Simulation summary

| Compound | Symmetry | Case | Theory | Remark | Fermi contact hyperfine parameter a of ¹¹⁵In [MHz] | Axial component of the ¹¹⁵In hyperfine tensor, (A∥ − a_iso)/2 [MHz] |
|---|---|---|---|---|---|---|
| bixbyite In2O3 | Ia-3 | interstitial F next to interstitial F, charge -1, spin 1/2, about C1 symmetry, nucleus: In with 6 O at 2.07 to 2.21 Å, 2.13 Å from the atom with the most spin | hybrid DFT (HSE06) | the isotropic part lacks core polarization | -94.1 | -2.10 |